{"compound": "gallium monophosphide", "system": "O replacing P, charge 0, spin 1/2, about C3v symmetry, nucleus: P with 4 Ga at 2.35 to 2.39 Å, 4.42 Å from the atom with the most spin, mean of 6 alike", "method": "HSE06", "remark": "the isotropic part lacks core polarization", "isotropic ³¹P hyperfine coupling constant [MHz]": 4.17, "b(³¹P) (A∥ = a + 2b) [MHz]": 2.13}
{"compound": "zinc-blende InP", "space_group": "F-43m", "system": "vacancy of In next to a vacancy of P, charge -1, spin 1/2, about C3v symmetry, nucleus: P with 4 In at 2.56 Å, 6.33 Å from the atom with the most spin, mean of 3 alike", "method": "r²SCAN on HSE06 geometries", "remark": "this charge is never the stable one; the isotropic part lacks core polarization", "isotropic ³¹P hyperfine coupling constant [MHz]": 18.1, "b(³¹P) (A∥ = a + 2b) [MHz]": 2.57}